Simulation summary

cubic AlSb(110) grown on cubic ScPdSb(110) / r2SCAN+rVV10 with HSE06 band edges / hole barrier from AlSb into ScPdSb: -1.12 eV / electron barrier from ScPdSb into AlSb: 0.0298 eV
cubic MgO(100) grown on hexagonal K$_3$Sb(10$\bar{1}$1) / r2SCAN+rVV10 with HSE06 band edges / hole barrier from MgO into K$_3$Sb: -3.46 eV / electron barrier from K$_3$Sb into MgO: 2.36 eV
I-42d AgAlTe2(101) on R-3m Bi2Te3(0001) / r2SCAN+rVV10 with HSE06 band edges / hole barrier from AgAlTe$_2$ into Bi$_2$Te$_3$: 0.105 eV / electron barrier from Bi$_2$Te$_3$ into AgAlTe$_2$: 1.81 eV
cubic PbS(100) grown on cubic NaBr(100) / r2SCAN+rVV10 with HSE06 band edges / hole barrier from PbS into NaBr: 2.74 eV / electron barrier from NaBr into PbS: -2.16 eV
tetragonal AgInSe$_2$(110) grown on cubic CsF(110) / r2SCAN+rVV10 with HSE06 band edges / hole barrier from AgInSe$_2$ into CsF: 3.00 eV / electron barrier from CsF into AgInSe$_2$: -3.46 eV
orthorhombic La$_3$TaO$_7$(100) grown on cubic CaO(100) / r2SCAN+rVV10 with HSE06 band edges / hole barrier from La$_3$TaO$_7$ into CaO: 0.0660 eV / electron barrier from CaO into La$_3$TaO$_7$: -0.318 eV
Fm-3m SrS(100) on Pm-3m RbMnF3(100) / r2SCAN+rVV10 with HSE06 band edges / hole barrier from SrS into RbMnF$_3$: 1.53 eV / electron barrier from RbMnF$_3$ into SrS: -0.543 eV
orthorhombic RuP$_2$(010) grown on monoclinic Lu$_2$WO$_6$(100) / r2SCAN+rVV10 with HSE06 band edges / hole barrier from RuP$_2$ into Lu$_2$WO$_6$: 3.09 eV / electron barrier from Lu$_2$WO$_6$ into RuP$_2$: -0.606 eV
Fm-3m ThO2(111) on F-43m GaP(111)B, fit 2 / r2SCAN+rVV10 with HSE06 band edges / hole barrier from ThO$_2$ into GaP: -2.68 eV / electron barrier from GaP into ThO$_2$: 1.14 eV
hexagonal BN(0001) grown on cubic Ag$_2$MoO$_4$(111), coincidence cell 2 / r2SCAN+rVV10 with HSE06 band edges / hole barrier from BN into Ag$_2$MoO$_4$: -0.738 eV / electron barrier from Ag$_2$MoO$_4$ into BN: 1.28 eV
P4/nmm BaHBr(001) on Pm-3m BaSnO3(100) / r2SCAN+rVV10 with HSE06 band edges / hole barrier from BaHBr into BaSnO$_3$: 0.726 eV / electron barrier from BaSnO$_3$ into BaHBr: 2.22 eV
tetragonal GeO$_2$(100) grown on cubic BaZrO$_3$(100), coincidence cell 2 / r2SCAN+rVV10 with HSE06 band edges / hole barrier from GeO$_2$ into BaZrO$_3$: -3.08 eV / electron barrier from BaZrO$_3$ into GeO$_2$: -4.01 eV
orthorhombic BaSiO$_3$(001) grown on hexagonal Na$_3$Sb(0001) / r2SCAN+rVV10 with HSE06 band edges / hole barrier from BaSiO$_3$ into Na$_3$Sb: -3.53 eV / electron barrier from Na$_3$Sb into BaSiO$_3$: 2.04 eV
cubic Na$_2$O(111) grown on hexagonal ZnO(0001)A / r2SCAN+rVV10 with HSE06 band edges / hole barrier from Na$_2$O into ZnO: -0.00904 eV / electron barrier from ZnO into Na$_2$O: 1.06 eV
cubic GaAs(111)B grown on trigonal CaZn$_2$As$_2$(0001) / r2SCAN+rVV10 with HSE06 band edges / hole barrier from GaAs into CaZn$_2$As$_2$: -0.0242 eV / electron barrier from CaZn$_2$As$_2$ into GaAs: 0.0679 eV
tetragonal K$_2$MgH$_4$(001) grown on tetragonal Cu$_2$ZnSnS$_4$(100) / r2SCAN+rVV10 with HSE06 band edges / hole barrier from K$_2$MgH$_4$ into Cu$_2$ZnSnS$_4$: -1.04 eV / electron barrier from Cu$_2$ZnSnS$_4$ into K$_2$MgH$_4$: 2.24 eV
cubic IrP$_3$(100) grown on orthorhombic CaZrO$_3$(010) / r2SCAN+rVV10 with HSE06 band edges / hole barrier from IrP$_3$ into CaZrO$_3$: 3.64 eV / electron barrier from CaZrO$_3$ into IrP$_3$: -1.30 eV
HfO$_2$(010) (Pbca) grown on triclinic HfZrO$_4$(001) [baddeleyite (001)], coincidence cell 2 / r2SCAN+rVV10 with HSE06 band edges / hole barrier from HfO$_2$ into HfZrO$_4$: -0.205 eV / electron barrier from HfZrO$_4$ into HfO$_2$: 0.437 eV
rhombohedral Ba$_2$NF(0001) grown on hexagonal MoSe$_2$(0001), coincidence cell 2 / r2SCAN+rVV10 with HSE06 band edges / hole barrier from Ba$_2$NF into MoSe$_2$: 0.709 eV / electron barrier from MoSe$_2$ into Ba$_2$NF: 1.15 eV
rhombohedral BaTiO3(11-20)/cubic Cs2PtCl6(110) interface / r2SCAN+rVV10 with HSE06 band edges / hole barrier from BaTiO$_3$ into Cs$_2$PtCl$_6$: 1.11 eV / electron barrier from Cs$_2$PtCl$_6$ into BaTiO$_3$: 1.63 eV
P63/mmc MoS2(0001) on Pbam Bi2Al4O9(100), fit 2 / r2SCAN+rVV10 with HSE06 band edges / hole barrier from MoS$_2$ into Bi$_2$Al$_4$O$_9$: 0.168 eV / electron barrier from Bi$_2$Al$_4$O$_9$ into MoS$_2$: -2.25 eV
cubic GeTe(100) grown on rhombohedral CaCN$_2$(01$\bar{1}$2), coincidence cell 2 / r2SCAN+rVV10 with HSE06 band edges / hole barrier from GeTe into CaCN$_2$: 2.13 eV / electron barrier from CaCN$_2$ into GeTe: -2.44 eV
P-3m1 Ge2As2Te5(0001) on F-43m InP(111)B / r2SCAN+rVV10 with HSE06 band edges / hole barrier from Ge$_2$As$_2$Te$_5$ into InP: -0.0378 eV / electron barrier from InP into Ge$_2$As$_2$Te$_5$: -0.968 eV
Pmc21 AlGaN2(100) [wurtzite (11-20)] on I-4 ZnGa2S4(100) / r2SCAN+rVV10 with HSE06 band edges / hole barrier from AlGaN$_2$ into ZnGa$_2$S$_4$: 1.58 eV / electron barrier from ZnGa$_2$S$_4$ into AlGaN$_2$: 2.39 eV